Simulation summary

YCu2P2 (space group P-3m1) | SCAN+rVV10 | density of electronic states g(E) within roughly 0.2 eV on either side of the Fermi level: 0.460 states/eV per atom
PtAg3 (space group Pm-3m), under biaxial strain of +2% in the (111) plane | mBEEF | density of electronic states g(E) within roughly 0.2 eV on either side of the Fermi level: 0.285 states/eV per atom | elastic strain energy: 7.656 meV/atom | mean biaxial stress (tension positive): 3.530 GPa
Ru3Pt2Ni (space group P4/mmm) | DFT-PBEsol | density of electronic states g(E) within roughly 0.2 eV on either side of the Fermi level: 1.309 states/eV per atom
NbW3 (space group Immm) | rev-vdW-DF2 | density of electronic states g(E) within roughly 0.2 eV on either side of the Fermi level: 0.396 states/eV per atom | mean Fermi velocity ⟨vF⟩: 7.773 10⁵ m/s
ordered Zr1.5Ti1.5Te2 (space group Amm2), -1% strain applied along the [100] axis | DFT (LDA) (remark: doubtful) | density of electronic states g(E) within roughly 0.2 eV on either side of the Fermi level: 0.673 states/eV per atom
Mn2CoIn (space group F-43m) | DFT-r2SCAN (remark: not the ground state) | density of electronic states g(E) within roughly 0.2 eV on either side of the Fermi level: 0.792 states/eV per atom | mean Fermi velocity ⟨vF⟩: 3.140 10⁵ m/s | spin polarization near EF: -50.63 % | maximum local spin moment: 3.809 μB
Hf3Ru2Ni (space group P4/mmm) | DFT-r2SCAN | density of electronic states g(E) within roughly 0.2 eV on either side of the Fermi level: 0.645 states/eV per atom
La2ScAg3 (space group P4/mmm) | r2SCAN+D3(BJ)+SOC | density of electronic states g(E) within roughly 0.2 eV on either side of the Fermi level: 0.915 states/eV per atom
ZrZnSn (space group P63/mmc) | LAK | density of electronic states g(E) within roughly 0.2 eV on either side of the Fermi level: 0.689 states/eV per atom
AgPtCu (space group P4/nmm) | optB88-vdW | density of electronic states g(E) within roughly 0.2 eV on either side of the Fermi level: 0.377 states/eV per atom
ScNb2Al4 (space group I4/mmm) | DFT-r2SCAN | density of electronic states g(E) within roughly 0.2 eV on either side of the Fermi level: 0.403 states/eV per atom
LaAgIn2 (space group R3m), on the lattice of SrAgIn2 | r2SCAN+SOC | density of electronic states g(E) within roughly 0.2 eV on either side of the Fermi level: 0.676 states/eV per atom | mean Fermi velocity ⟨vF⟩: 3.669 10⁵ m/s
SrAgGaN (space group P4/nmm) | DFT-PBEsol | density of electronic states g(E) within roughly 0.2 eV on either side of the Fermi level: 0.246 states/eV per atom
Ca2LaS3 (space group P-3m1) | WC | density of electronic states g(E) within roughly 0.2 eV on either side of the Fermi level: 0.266 states/eV per atom
theta-Al2Cu (space group I4/mcm) | rMS-RPBEl | density of electronic states g(E) within roughly 0.2 eV on either side of the Fermi level: 0.344 states/eV per atom
TiTe2 (space group R3m) | r2SCAN+D3(BJ) | density of electronic states g(E) within roughly 0.2 eV on either side of the Fermi level: 0.539 states/eV per atom | mean Fermi velocity ⟨vF⟩: 2.044 10⁵ m/s
A15 Nb3Ir | AM05 | density of electronic states g(E) within roughly 0.2 eV on either side of the Fermi level: 0.673 states/eV per atom
Zn2LaCu (space group F-43m) | LAK | density of electronic states g(E) within roughly 0.2 eV on either side of the Fermi level: 0.431 states/eV per atom | mean Fermi velocity ⟨vF⟩: 4.998 10⁵ m/s
TaSi3CGe3 (space group R3m) | DFT-PBEsol | density of electronic states g(E) within roughly 0.2 eV on either side of the Fermi level: 0.386 states/eV per atom
YCu5Te (space group P4/mmm) | HISS | density of electronic states g(E) within roughly 0.2 eV on either side of the Fermi level: 0.367 states/eV per atom
hexagonal TiB2, under biaxial strain of +2.4% in the (10-10) plane | DFT (LDA) | density of electronic states g(E) within roughly 0.2 eV on either side of the Fermi level: 0.143 states/eV per atom
Co4PtAl5 (space group P4/mmm), +3.38% shear strain between [110] and [001] | HSE12s+SOC | density of electronic states g(E) within roughly 0.2 eV on either side of the Fermi level: 0.131 states/eV per atom | elastic strain energy: 4.957 meV/atom | shear stress σs: 4.336 GPa
Ti4HfRu (space group P4/mmm) | DFT-PBEsol | density of electronic states g(E) within roughly 0.2 eV on either side of the Fermi level: 1.168 states/eV per atom | shear modulus (VRH average): 62.68 GPa | Hill-averaged Young's modulus: 163.2 GPa | elastic constant C11: 259.6 GPa | elastic constant C12: 71.66 GPa | elastic constant C13: 104.2 GPa
Ta2SiC (space group R-3m) | r2SCAN+D3(BJ) | density of electronic states g(E) within roughly 0.2 eV on either side of the Fermi level: 0.628 states/eV per atom | mean Fermi velocity ⟨vF⟩: 5.352 10⁵ m/s
shandite-type Ni3In2Se2, under biaxial strain of -2.25% in the (11-20) plane | r2SCAN+rVV10 | density of electronic states g(E) within roughly 0.2 eV on either side of the Fermi level: 0.476 states/eV per atom | elastic strain energy: 8.407 meV/atom | mean biaxial stress (tension positive): -3.629 GPa
BaSrGa2Sn2 (space group P4mm) | HISS | density of electronic states g(E) within roughly 0.2 eV on either side of the Fermi level: 0.429 states/eV per atom
Hf2SnSb3 (space group P-4m2), ε_biax = +2.25% in the (100) plane, all other strains zero | HISS | density of electronic states g(E) within roughly 0.2 eV on either side of the Fermi level: 0.328 states/eV per atom | elastic strain energy: 16.21 meV/atom | mean biaxial stress (tension positive): 4.659 GPa
LaMnSi3 (space group I4mm) | mBEEF | density of electronic states g(E) within roughly 0.2 eV on either side of the Fermi level: 0.600 states/eV per atom
ScPtCuIn (space group F-43m), in the ScPtPdIn lattice | DFT-HSE06 | density of electronic states g(E) within roughly 0.2 eV on either side of the Fermi level: 0.413 states/eV per atom | mean Fermi velocity ⟨vF⟩: 6.904 10⁵ m/s
Ag5H4F (space group C2/m) | DFT-r2SCAN | density of electronic states g(E) within roughly 0.2 eV on either side of the Fermi level: 0.088 states/eV per atom
PbPtO4 (space group Cmmm) | DFT-PBEsol | density of electronic states g(E) within roughly 0.2 eV on either side of the Fermi level: 0.206 states/eV per atom
WSn2S2Se4 (space group P3m1) | r2SCAN+rVV10 | density of electronic states g(E) within roughly 0.2 eV on either side of the Fermi level: 0.195 states/eV per atom | shear modulus (VRH average): 23.78 GPa | Hill-averaged Young's modulus: 59.05 GPa | elastic constant C11: 135.1 GPa | elastic constant C12: 35.53 GPa | elastic constant C13: 12.37 GPa